We ran DFT (PBE) on a slab cut parallel to the (0001) plane of Rb3Bi (thickness ≈ 12 Å) and found that its ionization potential is 2.2 eV.
We ran HSE06@PBE on a GaAlTeO6(1 0 0) slab (P-42_1m) (film 6.9 angstroms in thickness) and found that its ionization potential is 9.1 eV.
When a GeSi2(0 1 0) slab (Imm2) (H-terminated 11.7 Å slab) is calculated with DFT-LDA, the ionization potential is 4.6 eV.
When a sheet of In2SeS is calculated with WC (remark: doubtful), the ionization potential is 6.1 eV.